DFT results

* O vacancy occupied by a single H atom in amorphous In-Ga-Sn-O (In:Ga:Sn = 4:1:1), mean across sites, EF at CBM, reservoirs ½O2 and ½H2: HSE06 (relaxed in HSE06) (remark: a learned potential made the glass; not checked against measurements) formation energy (charge +1) 2.80 eV
* interstitial H near the interface of ZrO2/SiO2 on Si(001), 2.4 Å into the amorphous ZrO2 from interface 2, the first interface of SiO2 with ZrO2, bonded to 1 O at charge +1, bonded to 2 Zr at charge -1, Fermi level at the VBM of Si, against H2 molecules: DFT-HSE06 (remark: one site in one model; not checked against measurements) formation energy (charge -1) 0.80 eV
* an N vacancy near the interface of Al2SiO5 on GaN(0001), 1.5 Å into the GaN from interface 1, the Ga face, (0001), of GaN against Al2SiO5, at a site bonded to 4 Ga, Fermi level at the VBM of GaN, against N2 molecules: DFT-HSE06 (remark: one site in one model; the defect moves or rebonds away from this site; not checked against measurements) formation energy (charge +1) 0.54 eV
* surface-bound CHCHCHCH on aluminum-terminated Ni2Al3(10-11): RPBE//rev-vdW-DF2 (remark: the same calculation in rev-vdW-DF2 missed its lab check) formation energy (against CH4(g) and H2(g)) 4.93 eV
* V_Si near the SiO2/Si0.75Ge0.25(001) interface (Si0.75Ge0.25 strain-relaxed), 1.2 Å into the Si0.75Ge0.25 from interface 1, at a site bonded to 1 Ge + 1 O + 2 Si, Fermi level at the VBM of Si0.75Ge0.25, against Si: DFT-HSE06 (remark: one site in one model; includes a wider rearrangement of the stack; its rebonding leaves an atom further out short of a bond; not checked against measurements) formation energy (charge 0) 2.66 eV
* Al(CH3CH(CH2)CH3)F adsorbed on Al-terminated D023-ZrAl3(110): r²SCAN+rVV10//rev-vdW-DF2 (remark: the same calculation in rev-vdW-DF2 missed its lab check) formation energy (against Al(s), CH4(g), HF(g) and H2(g)) 0.06 eV
* O* on Ni/Si-terminated NiSi(111) with 8.6 CO* per nm², slab cell with a surface area of 1.16 nm²: rev-vdW-DF2 (remark: this method missed its lab check on clean surfaces; the surface itself rearranges; the layer rearranges into a higher form than its reference, and a lower one may exist) formation energy (against H2O(g) and H2(g)) -1.05 eV, change in adsorption energy from the clean surface (positive if weaker) 0.24 eV
* O interstitial (O_i) near the interface, o-Hf0.5Zr0.5O2(100) on a-SiO2, 1.2 Å into the amorphous SiO2 from interface 1, bonded to 1 O + 1 Si at charge +2, bonded to 1 Hf + 1 Si at charge -2, Fermi level at the VBM of orthorhombic Hf0.5Zr0.5O2, against O2 molecules: HISS (remark: one site in one model; includes a wider rearrangement of the stack; the defect moves or rebonds away from this site; its depth differs with its charge; not checked against measurements) formation energy (charge +1) -1.39 eV
* adsorbed Si(CH3)2(CHCH2) on θ-CuAl2(101) with mixed Al/Cu termination: optB88-vdW//rev-vdW-DF2 (remark: the same calculation in rev-vdW-DF2 missed its lab check) formation energy (against CH4(g), SiH4(g) and H2(g)) 2.12 eV
* EtCp adsorbed on Si-terminated NiSi2(111) precovered with 15.6 Si per nm², slab cell with a surface area of 1.15 nm²: rev-vdW-DF2 (remark: this method missed its lab check on clean surfaces) formation energy (against CH4(g) and H2(g)) 5.84 eV
* SiHI2 adsorbed on Si-terminated C54-TiSi2(111) precovered with 10.3 CH3 per nm², 1.36 nm² cell: rev-vdW-DF2 (remark: this method missed its lab check on clean surfaces; the surface itself rearranges; includes a transfer of charge that depends on the cell, and is probably overstated; the layer has a lower arrangement that the search missed; may include a further rebuilding of the surface) formation energy (against HI(g), SiH4(g) and H2(g)) -0.88 eV
* SiH3 adsorbed on Si-terminated CoSi2(111) precovered with 2.7 (Cp) per nm², slab cell with a surface area of 1.49 nm²: RPBE//rev-vdW-DF2 (remark: the same calculation in rev-vdW-DF2 missed its lab check on clean surfaces; the search may have missed a lower arrangement of the layer) formation energy (against SiH4(g) and H2(g)) -0.08 eV
* Si on C's site near the interface of nitrided SiO2 on the polar faces of 4H-SiC, 3.8 Å into the 4H-SiC from interface 1, the Si face, (0001), of 4H-SiC against nitrided SiO2, at a site bonded to 4 Si, Fermi level at the VBM of 4H-SiC, against Si and graphite: DFT-HSE06 (remark: one site in one model; not checked against measurements) formation energy (charge +2) 3.82 eV, formation energy (charge +1) 3.54 eV, formation energy (charge 0) 3.83 eV
* interstitial hydrogen near the interface between Si2N2O and Si(001), 0.4 Å into the amorphous Si2N2O from interface 2, bonded to 1 N at charge +1, bonded to 1 N at charge -1, Fermi level at the VBM of Si, against H2 molecules: DFT-HSE06 (remark: one site in one model; not checked against measurements) formation energy (charge +1) -1.21 eV
* interstitial oxygen near the interface between amorphous La2O3 and the underlying amorphous SiO2, 4.4 Å into the amorphous La2O3 from interface 1, bonded to 2 La + 1 Si at charge +2, bonded to 2 La + 1 Si at charge -2, Fermi level at the VBM of amorphous La2O3, against O2 molecules: DFT-HSE06 (remark: one site in one model; the defect moves or rebonds away from this site; its depth differs with its charge; not checked against measurements) formation energy (charge +2) -2.87 eV
* interstitial hydrogen near the interface between Al2O3 and Si(001), 7.9 Å into the Si from interface 2, the lower (001) face of Si against Al2O3, bonded to 2 Si at charge +1, bonded to 1 Si at charge -1, Fermi level at the VBM of Si, against H2 molecules: HISS (remark: one site in one model; not checked against measurements) formation energy (charge 0) 1.85 eV, formation energy (charge -1) 2.84 eV